1. Si<sub>32</sub>P<sub>4</sub>O<sub>74</sub> supercell representing PSG with Si/P = 8, reaction Si-O + HBr → Si-Br + H-O of one molecule with one Si-O bond, at one 1.62 Å bond picked as typical, with the attacked Si bonded to 4 O, and the leaving O to 2 Si at an angle of 148° to the bond: transition-state theory on r²SCAN+rVV10 (remark: not checked against measurements; the glass is a bond-switching model; rough, as the saddle's unstable mode wasn't resolved; no tunnelling or back reaction) common logarithm of the preexponential factor A in s⁻¹ (T = 900 °C, zero-point contribution included) 11.9
2. porous organosilicate glass (SiCOH) with a CH3:Si ratio of 2:3 (Si<sub>27</sub>C<sub>18</sub>O<sub>45</sub>H<sub>54</sub> model), reaction Si-O + HF → Si-F + H-O of one molecule with one Si-O bond, at one 1.62 Å bond picked as typical, with the attacked Si bonded to 3 O and 1 C, and the leaving O to 2 Si at an angle of 139° to the bond: transition-state theory on r²SCAN+rVV10 (remark: not checked against measurements; the glass is a bond-switching model; the highest of 2 saddles; rough, as the saddle's unstable mode wasn't resolved; no tunnelling or back reaction) common logarithm of the preexponential factor A in s⁻¹ (T = 25 °C, zero-point contribution included) 12.2, log10 of the first-order rate constant in s⁻¹ at 400 °C for a molecule adjacent to the bond 1.3, log10 of the number of reactions per bond per second at 400 °C when equilibrated with the gas at 1 bar -1.7, common logarithm of the preexponential factor A in s⁻¹ (T = 400 °C, zero-point contribution included) 11.9, log10 of the first-order rate constant in s⁻¹ at 900 °C for a molecule adjacent to the bond 5.7, log10 of the number of reactions per bond per second at 900 °C when equilibrated with the gas at 1 bar 1.4
3. BPSG oxide with atomic ratios B/Si = 3/14 and P/Si = 2/14 (simulation cell Si<sub>28</sub>B<sub>6</sub>P<sub>4</sub>O<sub>75</sub>), reaction P-O + H2O → P-OH + H-O of one molecule with one P-O bond, at one 1.57 Å bond picked for a low transition state, with the attacked P bonded to 4 O, and the leaving O to 1 P and 1 Si at an angle of 128° to the bond: transition-state theory on r²SCAN+rVV10 (remark: not checked against measurements; the glass is a bond-switching model; the highest of 2 saddles; the H passes by way of another atom; a higher saddle may lie on the way; no tunnelling or back reaction) common logarithm of the preexponential factor A in s⁻¹ (T = 25 °C, zero-point contribution included) 13.4, log10 of the first-order rate constant in s⁻¹ at 400 °C for a molecule adjacent to the bond 2.5, log10 of the number of reactions per bond per second at 400 °C when equilibrated with the gas at 1 bar -1.2, common logarithm of the preexponential factor A in s⁻¹ (T = 400 °C, zero-point contribution included) 12.4, log10 of the first-order rate constant in s⁻¹ at 900 °C for a molecule adjacent to the bond 6.4, log10 of the number of reactions per bond per second at 900 °C when equilibrated with the gas at 1 bar 1.3
4. non-crystalline TiO<sub>2</sub>, reaction Ti-O + HF → Ti-F + H-O of one molecule with one Ti-O bond, at one 1.78 Å bond picked for a low transition state, with the attacked Ti bonded to 5 O, and the leaving O to 2 Ti at an angle of 131° to the bond: transition-state theory on r²SCAN+rVV10 (remark: not checked against measurements; a learned potential made the glass; other bonds change too; includes the molecule's move from another atom, where it may react more easily; the attacked bond doesn't fully break; no tunnelling or back reaction) common logarithm of the preexponential factor A in s⁻¹ (T = 25 °C, zero-point contribution included) 13.9, common logarithm of the preexponential factor A in s⁻¹ (T = 400 °C, zero-point contribution included) 13.2, common logarithm of the preexponential factor A in s⁻¹ (T = 900 °C, zero-point contribution included) 13.0
5. hydrogenated a-SiCN containing 39 atom % H (Si<sub>36</sub>N<sub>22</sub>C<sub>28</sub>H<sub>54</sub> supercell), reaction Si-H + CH3OH → Si-OCH3 + H2 of one molecule with one Si-H bond, at one 1.5 Å bond picked as typical, with the attacked Si bonded to 1 H, 1 N and 2 C, and the leaving H to 1 Si: transition-state theory on r²SCAN+rVV10 (remark: not checked against measurements; the glass is a bond-switching model; no tunnelling or back reaction) common logarithm of the preexponential factor A in s⁻¹ (T = 25 °C, zero-point contribution included) 12.5, log10 of the first-order rate constant in s⁻¹ at 400 °C for a molecule adjacent to the bond -3.4, log10 of the number of reactions per bond per second at 400 °C when equilibrated with the gas at 1 bar -6.3, common logarithm of the preexponential factor A in s⁻¹ (T = 400 °C, zero-point contribution included) 11.6, log10 of the first-order rate constant in s⁻¹ at 900 °C for a molecule adjacent to the bond 2.7, log10 of the number of reactions per bond per second at 900 °C when equilibrated with the gas at 1 bar -1.6
6. fluorosilicate glass (SiOF) with 7% F (modelled as Si36F8O68), reaction Si-F + H2O → Si-OH + HF of one molecule with one Si-F bond, at one 1.59 Å bond picked for a low transition state, with the attacked Si bonded to 1 F and 3 O, and the leaving F to 1 Si: transition-state theory on r²SCAN+rVV10 (remark: not checked against measurements; the glass is a bond-switching model; no tunnelling or back reaction) common logarithm of the preexponential factor A in s⁻¹ (T = 25 °C, zero-point contribution included) 12.7, log10 of the first-order rate constant in s⁻¹ at 400 °C for a molecule adjacent to the bond 3.6, log10 of the number of reactions per bond per second at 400 °C when equilibrated with the gas at 1 bar -0.3, common logarithm of the preexponential factor A in s⁻¹ (T = 400 °C, zero-point contribution included) 11.9, log10 of the first-order rate constant in s⁻¹ at 900 °C for a molecule adjacent to the bond 6.8, log10 of the number of reactions per bond per second at 900 °C when equilibrated with the gas at 1 bar 1.9
7. non-crystalline Hf<sub>2</sub>Si<sub>2</sub>O<sub>5</sub>N<sub>2</sub>, reaction Si-O + HF → Si-F + H-O of one molecule with one Si-O bond, at one 1.64 Å bond picked for a low transition state and for a low product, with the attacked Si bonded to 3 O and 1 N, and the leaving O to 1 Si and 2 Hf at angles of 90° and 138° to the bond: transition-state theory on r²SCAN+rVV10 (remark: not checked against measurements; a learned potential made the glass; other bonds change too; rough, as the saddle's unstable mode wasn't resolved; the attacked bond doesn't fully break; no tunnelling or back reaction) common logarithm of the preexponential factor A in s⁻¹ (T = 25 °C, zero-point contribution included) 13.3, common logarithm of the preexponential factor A in s⁻¹ (T = 400 °C, zero-point contribution included) 12.9, common logarithm of the preexponential factor A in s⁻¹ (T = 900 °C, zero-point contribution included) 12.7
8. amorphous SiO2 with one OH group to six Si (modelled as Si36O75H6), reaction Si-OH + HCl → Si-Cl + H2O of one molecule with one Si-OH bond, at one 1.62 Å bond picked as typical, with the attacked Si bonded to 4 O, and the leaving O to 1 H and 1 Si at an angle of 122° to the bond: transition-state theory on r²SCAN+rVV10 (remark: not checked against measurements; the glass is a bond-switching model; leaves out any barrier to the bond's final parting; no tunnelling or back reaction) common logarithm of the preexponential factor A in s⁻¹ (T = 900 °C, zero-point contribution included) 11.0
9. SiOₓ glass (x = 1.5, simulated as Si<sub>44</sub>O<sub>66</sub>), reaction Si-Si + H2O → Si-OH + H-Si of one molecule with one Si-Si bond, at one 2.41 Å bond picked for a low transition state, with the attacked Si bonded to 2 O and 2 Si, and the leaving Si to 4 Si at angles of 97°, 118° and 121° to the bond: transition-state theory on r²SCAN+rVV10 (remark: not checked against measurements; the glass is a bond-switching model; no tunnelling or back reaction) common logarithm of the preexponential factor A in s⁻¹ (T = 900 °C, zero-point contribution included) 12.7
10. non-crystalline SiO<sub>2</sub>, reaction Si-O + HF → Si-F + H-O of one molecule with one Si-O bond, at one 1.62 Å bond picked as typical, with the attacked Si bonded to 4 O, and the leaving O to 2 Si at an angle of 128° to the bond: transition-state theory on r²SCAN+rVV10 (remark: not checked against measurements; a learned potential made the glass; no tunnelling or back reaction) common logarithm of the preexponential factor A in s⁻¹ (T = 25 °C, zero-point contribution included) 13.2, log10 of the first-order rate constant in s⁻¹ at 400 °C for a molecule adjacent to the bond 3.0, log10 of the number of reactions per bond per second at 400 °C when equilibrated with the gas at 1 bar -0.9, common logarithm of the preexponential factor A in s⁻¹ (T = 400 °C, zero-point contribution included) 12.4, log10 of the first-order rate constant in s⁻¹ at 900 °C for a molecule adjacent to the bond 6.8, log10 of the number of reactions per bond per second at 900 °C when equilibrated with the gas at 1 bar 1.9
11. Si<sub>32</sub>C<sub>16</sub>O<sub>48</sub>H<sub>32</sub> model of organosilicate glass (SiCOH) in which one bridge in four is CH<sub>2</sub>, reaction Si-O + HCl → Si-Cl + H-O of one molecule with one Si-O bond, at one 1.62 Å bond picked as typical, with the attacked Si bonded to 3 O and 1 C, and the leaving O to 2 Si at an angle of 142° to the bond: transition-state theory on r²SCAN+rVV10 (remark: not checked against measurements; the glass is a bond-switching model; the highest of 2 saddles; rough, as the saddle's unstable mode wasn't resolved; the attacked bond doesn't fully break; a higher saddle may lie on the way; no tunnelling or back reaction) common logarithm of the preexponential factor A in s⁻¹ (T = 25 °C, zero-point contribution included) 10.6, log10 of the first-order rate constant in s⁻¹ at 400 °C for a molecule adjacent to the bond -4.8, log10 of the number of reactions per bond per second at 400 °C when equilibrated with the gas at 1 bar -10.3, common logarithm of the preexponential factor A in s⁻¹ (T = 400 °C, zero-point contribution included) 11.2, log10 of the first-order rate constant in s⁻¹ at 900 °C for a molecule adjacent to the bond 2.2, log10 of the number of reactions per bond per second at 900 °C when equilibrated with the gas at 1 bar -3.8
12. non-crystalline SiC hydrogenated to 42 at.% H (cell formula Si<sub>40</sub>C<sub>44</sub>H<sub>60</sub>), reaction Si-CH3 + NH3 → Si-NH2 + CH4 of one molecule with one Si-CH3 bond, at one 1.89 Å bond picked as typical, with the attacked Si bonded to 4 C, and the leaving C to 3 H and 1 Si at angles of 111°, 111° and 112° to the bond: transition-state theory on r²SCAN+rVV10 (remark: not checked against measurements; the glass is a bond-switching model; no tunnelling or back reaction) common logarithm of the preexponential factor A in s⁻¹ (T = 25 °C, zero-point contribution included) 14.7, log10 of the first-order rate constant in s⁻¹ at 400 °C for a molecule adjacent to the bond -4.4, log10 of the number of reactions per bond per second at 400 °C when equilibrated with the gas at 1 bar -16.6, common logarithm of the preexponential factor A in s⁻¹ (T = 400 °C, zero-point contribution included) 13.8, log10 of the first-order rate constant in s⁻¹ at 900 °C for a molecule adjacent to the bond 3.1, log10 of the number of reactions per bond per second at 900 °C when equilibrated with the gas at 1 bar -7.2
13. non-crystalline Si<sub>4</sub>O<sub>5</sub>N<sub>2</sub>, reaction Si-N + NH3 → Si-NH2 + H-N of one molecule with one Si-N bond, at one 1.71 Å bond picked as typical, with the attacked Si bonded to 1 O and 3 N, and the leaving N to 3 Si at angles of 113° and 119° to the bond: transition-state theory on r²SCAN+rVV10 (remark: not checked against measurements; a learned potential made the glass; other bonds change too; includes the molecule's move from another atom, where it may react more easily; the attacked bond doesn't fully break; no tunnelling or back reaction) common logarithm of the preexponential factor A in s⁻¹ (T = 25 °C, zero-point contribution included) 15.2, log10 of the first-order rate constant in s⁻¹ at 400 °C for a molecule adjacent to the bond -5.2, common logarithm of the preexponential factor A in s⁻¹ (T = 400 °C, zero-point contribution included) 13.9, log10 of the first-order rate constant in s⁻¹ at 900 °C for a molecule adjacent to the bond 2.6, common logarithm of the preexponential factor A in s⁻¹ (T = 900 °C, zero-point contribution included) 13.6
14. carbon-doped oxide (SiCOH) with one CH3 per Si (amorphous Si<sub>22</sub>C<sub>22</sub>O<sub>33</sub>H<sub>66</sub> model), reaction Si-CH3 + H2 → Si-H + CH4 of one molecule with one Si-CH3 bond, at one 1.85 Å bond picked for a low transition state, with the attacked Si bonded to 2 O and 2 C, and the leaving C to 3 H and 1 Si at angles of 111°, 111° and 113° to the bond: transition-state theory on r²SCAN+rVV10 (remark: not checked against measurements; the glass is a bond-switching model; other bonds change too; no tunnelling or back reaction) common logarithm of the preexponential factor A in s⁻¹ (T = 25 °C, zero-point contribution included) 9.4, log10 of the first-order rate constant in s⁻¹ at 400 °C for a molecule adjacent to the bond -12.2, log10 of the number of reactions per bond per second at 400 °C when equilibrated with the gas at 1 bar -15.2, common logarithm of the preexponential factor A in s⁻¹ (T = 400 °C, zero-point contribution included) 9.4, log10 of the first-order rate constant in s⁻¹ at 900 °C for a molecule adjacent to the bond -3.1, log10 of the number of reactions per bond per second at 900 °C when equilibrated with the gas at 1 bar -5.9
15. non-crystalline HfSiO<sub>4</sub>, reaction Hf-O + HCl → Hf-Cl + H-O of one molecule with one Hf-O bond, at one 1.99 Å bond picked for a low transition state, with the attacked Hf bonded to 5 O, and the leaving O to 1 Si and 1 Hf at an angle of 109° to the bond: transition-state theory on r²SCAN+rVV10 (remark: not checked against measurements; a learned potential made the glass; the attacked bond doesn't fully break; no tunnelling or back reaction) common logarithm of the preexponential factor A in s⁻¹ (T = 25 °C, zero-point contribution included) 13.4, common logarithm of the preexponential factor A in s⁻¹ (T = 400 °C, zero-point contribution included) 12.8, common logarithm of the preexponential factor A in s⁻¹ (T = 900 °C, zero-point contribution included) 12.6
16. non-crystalline Al<sub>2</sub>O<sub>3</sub>, reaction Al-O + CH3OH → Al-OCH3 + H-O of one molecule with one Al-O bond, at one 1.81 Å bond picked as typical, with the attacked Al bonded to 4 O, and the leaving O to 4 Al at angles of 105°, 106° and 109° to the bond: transition-state theory on r²SCAN+rVV10 (remark: not checked against measurements; a learned potential made the glass; other bonds change too; includes the molecule's move from another atom, where it may react more easily; a higher saddle may lie on the way; no tunnelling or back reaction) common logarithm of the preexponential factor A in s⁻¹ (T = 25 °C, zero-point contribution included) 14.3, common logarithm of the preexponential factor A in s⁻¹ (T = 400 °C, zero-point contribution included) 13.6, common logarithm of the preexponential factor A in s⁻¹ (T = 900 °C, zero-point contribution included) 13.4
17. OSG network (SiCOH) of composition Si<sub>30</sub>C<sub>10</sub>O<sub>55</sub>H<sub>30</sub> with a third as many CH3 groups as silicon atoms, reaction Si-CH3 + H2 → Si-H + CH4 of one molecule with one Si-CH3 bond, at one 1.84 Å bond picked for a low transition state, with the attacked Si bonded to 3 O and 1 C, and the leaving C to 3 H and 1 Si at angles of 109°, 110° and 115° to the bond: transition-state theory on r²SCAN+rVV10 (remark: not checked against measurements; the glass is a bond-switching model; other bonds change too; no tunnelling or back reaction) common logarithm of the preexponential factor A in s⁻¹ (T = 900 °C, zero-point contribution included) 9.1
18. Si<sub>44</sub>N<sub>62</sub>H<sub>26</sub> supercell representing amorphous SiN:H with 20 at% H, reaction Si-N + H2S → Si-SH + H-N of one molecule with one Si-N bond, at one 1.77 Å bond picked as typical, with the attacked Si bonded to 1 H and 3 N, and the leaving N to 3 Si at angles of 106° and 126° to the bond: transition-state theory on r²SCAN+rVV10 (remark: not checked against measurements; the glass is a bond-switching model; other bonds change too; the highest of 2 saddles; rough, as the saddle's unstable mode wasn't resolved; a higher saddle may lie on the way; no tunnelling or back reaction) common logarithm of the preexponential factor A in s⁻¹ (T = 25 °C, zero-point contribution included) 13.4, log10 of the first-order rate constant in s⁻¹ at 400 °C for a molecule adjacent to the bond 5.9, log10 of the number of reactions per bond per second at 400 °C when equilibrated with the gas at 1 bar -13.7, common logarithm of the preexponential factor A in s⁻¹ (T = 400 °C, zero-point contribution included) 13.2, log10 of the first-order rate constant in s⁻¹ at 900 °C for a molecule adjacent to the bond 8.9, log10 of the number of reactions per bond per second at 900 °C when equilibrated with the gas at 1 bar -6.0
19. amorphous ZrSiO4, reaction Zr-O + H2O → Zr-OH + H-O of one molecule with one Zr-O bond, at one 1.99 Å bond picked as typical, with the attacked Zr bonded to 8 O, and the leaving O to 1 Si and 1 Zr at an angle of 160° to the bond: transition-state theory on r²SCAN+rVV10 (remark: not checked against measurements; a learned potential made the glass; other bonds change too; includes the molecule's move from another atom, where it may react more easily; rough, as the saddle's unstable mode wasn't resolved; the attacked bond doesn't fully break; a higher saddle may lie on the way; no tunnelling or back reaction) common logarithm of the preexponential factor A in s⁻¹ (T = 25 °C, zero-point contribution included) 12.6, common logarithm of the preexponential factor A in s⁻¹ (T = 400 °C, zero-point contribution included) 12.8, common logarithm of the preexponential factor A in s⁻¹ (T = 900 °C, zero-point contribution included) 13.0
20. silicon-rich hydrogenated amorphous silicon nitride (SiN:H) with 13% H (modelled as Si52N56H16), reaction Si-H + H2O → Si-OH + H2 of one molecule with one Si-H bond, at one 1.48 Å bond picked as typical, with the attacked Si bonded to 1 H, 2 N and 1 Si, and the leaving H to 1 Si: transition-state theory on r²SCAN+rVV10 (remark: not checked against measurements; the glass is a bond-switching model; no tunnelling or back reaction) common logarithm of the preexponential factor A in s⁻¹ (T = 25 °C, zero-point contribution included) 14.2, log10 of the first-order rate constant in s⁻¹ at 400 °C for a molecule adjacent to the bond 1.9, log10 of the number of reactions per bond per second at 400 °C when equilibrated with the gas at 1 bar -4.7, common logarithm of the preexponential factor A in s⁻¹ (T = 400 °C, zero-point contribution included) 12.9, log10 of the first-order rate constant in s⁻¹ at 900 °C for a molecule adjacent to the bond 6.2, log10 of the number of reactions per bond per second at 900 °C when equilibrated with the gas at 1 bar -0.5